Computed values

Compound  Space group  System  Functional  Computed smallest direct gap [eV]
In$_3$Ga$_2$As$_5$  I$\bar{4}$m2  on the lattice of In3Ga2P5  r2SCANh  1.352
PN2F5  P1  -  DD-r2SCANH  15.28
Al$_4$PAs$_3$  R3m  at 4 GPa  LC-ωPBE  7.910
Sn$_3$TeSe$_5$  R3  -1.5% biaxial strain in the (0001) plane  HSE06 hybrid DFT  1.197